Q: What does HSE06 hybrid DFT give for a Si dangling bond (backed by three Si, a centre of the Pb family) near the interface of SiO2 on Si(001) under 1.5% biaxial tension (0.9 Å on the Si side of interface 1, E_F − E_VBM(Si) = 0, against free H2 molecules) (remark: one site in one model; not checked against measurements)?
A: The defect formation energy from the H-passivated site, charge state +1 is 1.29 eV, the defect formation energy from the H-passivated site, charge state 0 is 1.19 eV and the defect formation energy from the H-passivated site, charge state -1 is 1.98 eV.

Task: estimate the HISS result for an N DB with two Si back bonds near the Si3N4/Al0.25Ga0.75N interfaces on the polar faces (3.3 Å into the amorphous Si3N4 from interface 1, the metal face, (0001), of Al0.25Ga0.75N against Si3N4, Fermi level at the VBM of Al0.25Ga0.75N, against H2 molecules) (remark: one site in one model; not checked against measurements).
Answer: defect formation energy from the H-passivated site, charge state +1 2.11 eV and defect formation energy from the H-passivated site, charge state 0 2.60 eV

Q: What does HSE06 hybrid DFT give for dangling bond on a silicon atom with two Si and one O nearest neighbors, in the vicinity of the HfSiO4/Si(001) interface (0.7 Å into the Si from interface 1, the upper (001) face of Si against HfSiO4, Fermi level at the VBM of Si, against H2 molecules) (remark: one site in one model; not checked against measurements)?
A: The defect formation energy from the H-passivated site, charge state +1 is 0.91 eV, the defect formation energy from the H-passivated site, charge state 0 is 1.28 eV and the defect formation energy from the H-passivated site, charge state -1 is 2.34 eV.

Q: What does HISS give for a Si dangling bond backed by two Si and one Ge near the interface of the HfO2/SiO2 stack on Si0.5Ge0.5(001) strained to Si (0.6 Å into the Si0.5Ge0.5 from interface 4, the lower (001) face of Si0.5Ge0.5 against SiO2, Fermi level at the VBM of Si0.5Ge0.5, against H2 molecules) (remark: one site in one model; not checked against measurements)?
A: The defect formation energy from the H-passivated site, charge state +1 is 1.48 eV, the defect formation energy from the H-passivated site, charge state 0 is 1.12 eV and the defect formation energy from the H-passivated site, charge state -1 is 1.71 eV.

Task: estimate the HISS result for a Si dangling bond (backed by two Si and one Ge, a model of the Pb1 centre) near the interface of SiO2 on fully strained Si0.75Ge0.25(001) (a_∥ = a_Si) (1.0 Å into the Si0.75Ge0.25 from interface 1, Fermi level at the VBM of Si0.75Ge0.25, against H2 molecules) (remark: one site in one model; not checked against measurements).
Answer: defect formation energy from the H-passivated site, charge state +1 1.18 eV, defect formation energy from the H-passivated site, charge state 0 1.13 eV and defect formation energy from the H-passivated site, charge state -1 2.24 eV

Q: What does HSE06 hybrid DFT give for a dangling bond on an N atom bonded to two Si, near the Si3N4–Si(001) interface (0.7 Å on the Si side of interface 1, E_F − E_VBM(Si) = 0, against free H2 molecules) (remark: one site in one model; not checked against measurements)?
A: The defect formation energy from the H-passivated site, charge state +1 is 1.93 eV and the defect formation energy from the H-passivated site, charge state -1 is 1.98 eV.

Task: estimate the HSE06 hybrid DFT result for a near-interface N dangling bond back-bonded to three Ga for SiO2 on polar Al0.25Ga0.75N faces (depth 1.1 Å in Al0.25Ga0.75N from interface 2, SiO2/Al0.25Ga0.75N(000-1), N face, E_F = E_VBM of Al0.25Ga0.75N, chemical potential set by molecular H2) (remark: one site in one model; the defect moves or rebonds away from this site; not converged with the cell's size; not checked against measurements).
Answer: defect formation energy from the H-passivated site, charge state +1 0.69 eV

Task: estimate the r2SCAN meta-GGA result for a C dangling bond (backed by three Si, a C adatom on the hollow site) near the interface of SiO2 on the polar faces of 4H-SiC (model 3) (0.4 Å into the amorphous SiO2 from interface 1, the Si face, (0001), of 4H-SiC against SiO2, Fermi level at the VBM of 4H-SiC, against H2 molecules) (remark: one site in one model; not checked against measurements).
Answer: defect formation energy from the H-passivated site, charge state +1 2.54 eV, defect formation energy from the H-passivated site, charge state 0 2.33 eV and defect formation energy from the H-passivated site, charge state -1 4.05 eV

Task: estimate the HISS result for a dangling bond of Ge3≡Ge• type near the Ge(111)/GeO2 interface (1.0 Å on the Ge side of interface 1, E_F − E_VBM(Ge) = 0, against free H2 molecules) (remark: one site in one model; not checked against measurements).
Answer: defect formation energy from the H-passivated site, charge state +1 1.04 eV, defect formation energy from the H-passivated site, charge state 0 0.89 eV and defect formation energy from the H-passivated site, charge state -1 1.27 eV

Task: estimate the HISS result for a C dangling bond (backed by three Si) near the interface of Al2O3 on 4H-SiC(0001) (1.1 Å into the 4H-SiC from interface 2, the C face, (000-1), of 4H-SiC against Al2O3, Fermi level at the VBM of 4H-SiC, against H2 molecules) (remark: one site in one model; not checked against measurements).
Answer: defect formation energy from the H-passivated site, charge state +1 2.05 eV, defect formation energy from the H-passivated site, charge state 0 1.98 eV and defect formation energy from the H-passivated site, charge state -1 3.69 eV

Q: What does r2SCAN meta-GGA give for a Si dangling bond (backed by two N and one O) near the interface of SiO2 on Si3N4 (0.7 Å into the amorphous Si3N4 from interface 2, Fermi level at the VBM of amorphous Si3N4, against H2 molecules) (remark: one site in one model; not checked against measurements)?
A: The defect formation energy from the H-passivated site, charge state 0 is 1.70 eV and the defect formation energy from the H-passivated site, charge state -1 is 3.42 eV.

Q: What does HISS give for a singly coordinated O bonded to one Al near the a-Al2O3/monolayer MoS2 interface (0.3 Å into the amorphous Al2O3 from interface 2, Fermi level at the VBM of monolayer MoS2, against H2 molecules) (remark: one site in one model; a nearby site is lower; a lower state of another sort isn't counted; not converged with the cell's size; not checked against measurements)?
A: The defect formation energy from the H-passivated site, charge state -1 is 4.19 eV.